Computed values

According to r²SCAN, cubic Zr2RuRh in Fm-3m has a bulk modulus of 184 GPa.
At the PET-OMat-S (machine-learned potential) level, monoclinic Sn3Pb2SeTe4 in C2/m shows a bulk modulus of 39 GPa.
According to GGA-PBEsol, tetragonal Ga2CS in P-4m2 has a bulk modulus of 113 GPa.
At the r²SCAN level, monoclinic NaTlCdSe2 in C2/m shows a bulk modulus of 25 GPa.
According to GGA-PBEsol, tetragonal Hf3Au2 in I4/mmm has a bulk modulus of 138 GPa.
At the GGA-PBEsol level, cubic Mo3Pb in Pm-3n shows a bulk modulus of 223 GPa.
According to HSE, trigonal SrMgAu2Si2 in P-3m1 has a bulk modulus of 79 GPa.
According to PET-OMat-S (machine-learned potential), Mn2Co3Tl in Cmmm has a bulk modulus of 148 GPa.
According to vdW-DF-C09, rhombohedral CdSiS3 in R-3 has a bulk modulus of 85 GPa.
At the Stillinger-Weber (force field) level, CdZn2SeTe2 in P3m1 shows a bulk modulus of 55 GPa.
At the CHGNet 0.3.0 (machine-learned potential) level, monoclinic SrGeV2O8 in C2/m shows a bulk modulus of 41 GPa.
At the GGA-PBEsol level, rhombohedral Pb3GeSe4 in R-3m shows a bulk modulus of 56 GPa.